PET-OMat-S (machine-learned potential) run on MnCoIn [I4mm] (remark: without LO-TO splitting) finished: highest zone-center phonon = 232 cm⁻¹
r²SCAN run on Ge₇Si [Cm, no. 8], uniaxial strain ∥ [100]: +1.5% finished: energy relative to the unstrained cell = 2.341 meV/atom, uniaxial stress, positive in tension = 2.416 GPa
GGA-PBEsol run on SrYAgSe₃ [Cmcm, no. 63], +1.5% equibiaxial strain in (100) finished: computed smallest direct gap = 1.477 eV
HSE run on La₄InGaN₂ [P-6m2, no. 187], with the lattice vectors of Sc₄InGaN₂ finished: density of states within about 0.2 eV of the Fermi level = 0.622 states/eV per atom
r²SCAN run on Hf₂NbCo₉ [R-3m, no. 166], with the lattice vectors of Hf₂ZrCo₉ finished: density of states within about 0.4 eV of the Fermi level = 1.352 states/eV per atom
HSE run on CrAl4 [I4/m], spins ferromagnetic finished: computed band gap = 0.00 eV
HSE run on C₆H₁₈Cr₂N₁₂ [R-3, no. 148] finished: magnetic moment = 0.16 μB per atom
r2SCAN-L run on SrGeBr₆ [Fm-3m, no. 225] finished: volume = 41.6 Å³ per atom
HSE run on SrPdAs [P-6m2, no. 187] finished: computed band gap = 0.00 eV
MACE-MPA-0 (machine-learned potential) run on BaIrRhO₆ [P312, no. 149] (remark: without LO-TO splitting) finished: highest zone-center phonon = 600 cm⁻¹
PET-OMAD-S (machine-learned potential) run on PtCoO₂ delafossite, uniaxial strain ∥ [0001]: +1.5% finished: energy relative to the unstrained cell = 3.542 meV/atom, uniaxial stress, positive in tension = 7.566 GPa
GGA-PBEsol run on Au2CuAlTe4 [Aem2], at 1 GPa finished: density of states within about 0.4 eV of the Fermi level = 0.505 states/eV per atom